According to r2SCAN+D3(BJ), monoclinic Mo1 S1 Se1 Te2 W1 in Pm, No. 6 has a computed VBM–CBM gap of 0.95 eV.
According to HSE06, the (100) surface of LaRhSi2 in P21/m (8.8 Å film) has an average DOS within approximately ±0.2 eV of the Fermi level of 0.348 states/eV per atom.